Computed values

Pb3Ga (P63/mmc), neutral gallium monovacancy, supercell size: 24 atoms / DFT (PBE) / mean radial displacement of the defect's first coordination shell (positive outward) 0.013 Å / maximum displacement of a host atom from its unrelaxed position 0.066 Å
HfScSi (P63/mmc), neutral scandium monovacancy, supercell size: 36 atoms / DFT (PBEsol) / mean density of states in a window of roughly ±0.4 eV centred on EF 0.843 states/eV per atom
ordered GaTe0.25Se0.25S0.5 (P3m1) / PET-OMat-S+D3(BJ) (machine-learned potential) / isotropic shear modulus μ (Hill approximation) 19.45 GPa / VRH-averaged elastic modulus E 48.17 GPa / highest Gamma-point phonon wavenumber of the calculated cell 323.0 cm⁻¹ / E_mix (ref. Ga2SeS and Ga2TeS, both P-6m2) 8.408 meV/atom / VRH Poisson's ratio 0.238
L12 Zn3Nb / PW91 / mean density of states in a window of roughly ±0.2 eV centred on EF 0.354 states/eV per atom / average electron speed at the Fermi level 5.400 10⁵ m/s
Ba2SrCaTi4O12 (I4/mmm) / HSE06 hybrid DFT / computed Eg 3.29 eV
W2MoSi6 (Fmmm), (110) surface, 7.8 Å film / DFT (PBEsol) / mean density of states in a window of roughly ±0.2 eV centred on EF 0.435 states/eV per atom
NiTh (Pnma), copper replacing nickel (site 2 of 2), 1/16 substitution / r2SCAN+rVV10 / mean density of states in a window of roughly ±0.4 eV centred on EF 0.867 states/eV per atom
MoCrCN (P3m1) / MACE-MPA-0 (machine-learned potential) (remark: without LO-TO splitting) / maximum zone-center phonon frequency (no LO-TO splitting) 605 cm⁻¹
B33 NiTi (Cmcm) / DFT (PBE) (remark: doubtful) / average electron speed at the Fermi level 2.055 10⁵ m/s
TiSi, film, in (100) orientation,, around 10 Å in thickness / DFT-LDA / mean density of states in a window of roughly ±0.2 eV centred on EF 0.582 states/eV per atom
SrHBr (P4/nmm), neutral H vacancy, 24-atom cell, from the pure elements / DFT (PBE) (remark: doubtful: it includes the strain energy of another functional's geometry) / defect formation enthalpy ΔHf 1.31 eV
LaP3O9 (C2221), neutral O vacancy (site 4 of 5), 26-atom cell / r2SCAN meta-GGA / computed largest gap near EF 4.615 eV / computed energy separation between the highest filled and lowest empty states 4.615 eV